First-principles data

formula & symmetry & theory & result \\
\hline
NaKRbSb & P$\bar{3}$m1, no. 164 & HSEsol & computed smallest direct gap 0.90 eV; volumetric mass density 2.92 g/cm³; decomposition energy ΔE$_{d}$ (compound minus competing phases) 0 meV/atom \\
cubic RhLiO$_{2}$ & - & DFT (PBE) & computed smallest direct gap 1.34 eV \\
TlRbO$_{2}$ & R$\bar{3}$m, no. 166 & hybrid DFT (HSE06) & computed smallest direct gap 2.24 eV \\
ScLiTe$_{2}$ & P$\bar{3}$m1, no. 164 & hybrid DFT (HSE06) & computed smallest direct gap 2.10 eV \\
TaI$_{4}$ (tantalum tetraiodide) & Cmc2$_{1}$, no. 36 & hybrid DFT (HSE06) & computed smallest direct gap 1.26 eV; computed E$_{gap}$ with SO coupling 0.98 eV \\
AuCs$_{2}$Cl & P4/mmm, no. 123 & hybrid DFT (HSE06) & computed smallest direct gap 1.89 eV \\
PbCs$_{2}$F$_{6}$ & P$\bar{3}$m1, no. 164 & hybrid DFT (HSE06) & computed smallest direct gap 5.94 eV; volumetric mass density 5.20 g/cm³ \\
RbZn$_{2}$BO$_{3}$Cl$_{2}$ & R32, no. 155 & hybrid DFT (HSE06) & computed smallest direct gap 5.97 eV \\
spinel MnCr2S4 & Fd-3m & r2SCAN+rVV10 & computed smallest direct gap 1.46 eV \\
MoMgN$_{2}$ & R3m, no. 160 & DFT (r2SCAN) & computed smallest direct gap 1.90 eV \\
Mn$_{2}$Li$_{6}$O$_{5}$ & Immm, no. 71 & DFT (r2SCAN) & computed smallest direct gap 2.86 eV \\
SnHgF$_{8}$ & C2/m, no. 12 & hybrid DFT (HSE06) & computed smallest direct gap 3.74 eV \\